formula  case  method  remark  electron Schottky barrier shift (positive if the effective work function rises) [eV]
nitrogen vacancy in a TiN(001)/m-HfO₂(010)/TiN(001) electrode stack  at interface 1, in the electrode monolayer next to the oxide, with 5 Ti–defect bonds, 9.4×10¹³ cm⁻²  PBEsol  one site in one model; only its sign was checked against measurements  -0.06
interstitial H in a Ti₃AlC(001)/a-HfO₂/Ti₃AlC(001) stack  at interface 1, 0.9 Å away from the last atomic plane of the electrode, 7.2×10¹³ cm⁻²  LAK  one site in one model; only its sign was checked against measurements  0.05
H_O in W(001)/o-Hf₀.₅Zr₀.₅O₂/W(001)  1.9 angstrom from the electrode's outer atomic plane at interface no. 1, bonding partners 2 Hf and 1 W, 7.5×10¹³ per square centimetre  r²SCAN  one site in one model; the oxide holds a little charge at the Fermi level; only its sign was checked against measurements  0.03
interstitial O in a stack of a-HfO₂ between W(110) electrodes, O-enriched by 6.2 per nm²  at interface 1, 1.3 Å away from the last atomic plane of the electrode, 8.8×10¹³ cm⁻²  HSE06  one site in one model; includes a wider rearrangement of the stack; only its sign was checked against measurements  -0.05